Computed values

compound & symmetry & method & remark & enthalpy of formation [eV/atom] \\
\hline
NaCa2TaO5 & Immm & r²SCAN & - & -2.98 \\
Rh2ZnGa & P4/mmm & r2SCAN+D3(BJ) & - & -0.68 \\
CsScC2S6 & R-3 & PET-OMat-S (machine-learned potential) & - & -0.47 \\
SbAsS2F2 & Pmn2_1 & r2SCAN+D3(BJ) & - & -1.11 \\
Ti3Ni3InGa2 & Amm2 & HSE06 & - & -0.48 \\
Hf2AuB2 & Cmmm & MS0 & doubtful: it includes the strain energy of another functional's geometry & -0.77 \\
IrPt2Zn & P4/mmm & HSE06 & - & -0.25 \\
half-Heusler TiNiSb & - & LDA & - & -0.56 \\